Compound & Symmetry & Case & Functional & Remark & Result \\
\hline
Sr4S3Se & P4/mmm & at 0.5 GPa & DFT-PBEsol & - & atomic volume 27.1 Å^3/atom \\
HfTe$_{2}$Se & P2$_{1}$/m, monoclinic & - & rVV10 & - & mean density of states in a window of roughly ±0.4 eV centred on E$_{F}$ 0.285 states/eV per atom; polycrystalline shear modulus in the Voigt-Reuss-Hill approximation 22.00 GPa; isotropic Young's modulus in the Voigt–Reuss–Hill (VRH) scheme 55.68 GPa; highest Γ-point phonon frequency of the simulation cell 194.8 cm-1; ΔE$_{mix}$ vs. P21/m HfSe$_{3}$ and P21/m HfTe$_{3}$ -3.048 meV atom⁻¹; ν$_{H}$ 0.266 \\
Zr$_{4}$InO$_{2}$S & P-6m2, hexagonal & - & DFT (r2SCAN) & - & electron-phonon resistivity at 300 K 167.4 μΩ·cm \\
YVB$_{4}$ & P6/mmm, hexagonal & - & hybrid DFT (HSE06) & doubtful: it includes the strain energy of another functional's geometry & formation enthalpy -0.72 eV/atom \\
ordered In$_{0.25}$Ga$_{0.25}$Al$_{0.5}$P & No. 111 & +2.4% axial strain along [001] at fixed cross-section & DFT (r2SCAN) & - & mean nearest-neighbor separation 2.415 Å; shortest center-to-vertex distance in the In coordination polyhedron 2.534 Å; maximum distance from In to its first-shell neighbors 2.534 Å \\
Bi$_{2}$Te$_{2}$Se & C2/m, monoclinic & - & r²SCAN+D3(BJ) & - & atomic volume 33.0 Å^3/atom \\
TiNbPtAl$_{3}$ & Amm2, orthorhombic & - & hybrid DFT (HSE06) & - & formation enthalpy -0.74 eV/atom \\
In3SbSe2 & I4/mmm & +1.6% uniaxial strain along [110] & DFT-PBEsol & - & lowest Γ-point phonon frequency excluding acoustic modes (imaginary reported as negative) 16.23 cm-1 \\
Ca2NH & P-3m1 & - & PET-MAD-S 1.6 (machine-learned potential) & without LO-TO splitting & highest Γ-point phonon frequency 756 cm-1 \\
Ba2HFBr2 & P-4m2 & - & vdW-DF2 & - & formation enthalpy -2.61 eV/atom \\
B1 aluminium nitride & - & +1% biaxial strain in the (001) plane & vdW-DF3-opt1 & - & strain energy E$_{s}$ 2.414 meV atom⁻¹; mean in-plane stress (negative in compression) 4.621 GPa \\
Pd$_{2}$B & Pnnm, orthorhombic & -2.4% biaxial strain in the (100) plane & PET-MAD-S 1.6 (machine-learned potential) & - & lowest Γ-point phonon frequency excluding acoustic modes (imaginary reported as negative) 89.80 cm-1 \\
CuHg$_{2}$ScSe$_{4}$ & I-4, tetragonal & - & DFT-PBEsol & - & elastic tensor component C$_{33}$ 70.14 GPa; elastic tensor component C$_{44}$ 15.20 GPa; ν$_{H}$ 0.407; aggregate compressional wave velocity V$_{P}$ 3.343 km s⁻¹; polycrystalline shear wave velocity 1.325 km s⁻¹; Debye temperature from elastic wave velocities 150.9 K \\
InGa2AlSb4 & P-42m & - & DFT (r2SCAN) & - & electron effective mass 0.04 mₑ \\
Ag2InGaTeSe3 & P1 & - & hybrid DFT (HSE06) & - & highest Γ-point phonon frequency of the simulation cell 233.2 cm-1; ΔE$_{mix}$ vs. C2 Ag$_{2}$In$_{2}$TeSe$_{3}$ and C2 Ag$_{2}$Ga$_{2}$TeSe$_{3}$ 0.751 meV atom⁻¹ \\
LaYLuAlO$_{6}$ & R3, rhombohedral & - & HSE12s & doubtful: it includes the strain energy of another functional's geometry & ΔE$_{mix}$ vs. R-3 Y$_{2}$LuAlO$_{6}$ and R-3 La$_{2}$LuAlO$_{6}$ 4.935 meV atom⁻¹ \\